First-principles data

Compound	Symmetry	Method	Result
Co3Si2O5(OH)4	P31m	r2SCAN+U+rVV10	nearest-neighbour bond length d(H–O) 0.96 angstrom; nearest-neighbour bond length d(Si–O) 1.59 angstrom; nearest-neighbour bond length d(Co–O) 2.03 angstrom
Hf3ZnC2	No. 194	r²SCAN	reflectance trough wavelength 520 nm; reflectance at the dip minimum 32 %